## Cs₂NiGeBr₆ (Fm3̄m, #225)
r2SCAN+U+rVV10 results
ΔE to next VB (same spin): 0.44 eV

## NaSr₂NpTe₄ (P2/m, #10)
r2SCAN+rVV10 results
ΔE to next VB (same spin): 0.14 eV

## ErFeO3 (Pnma)
r2SCAN+U results
ΔE to next VB (same spin): 0.00 eV

## MgNiO₂ (I4₁/amd, #141)
r2SCAN+U results
ΔE to next VB (same spin): 0.00 eV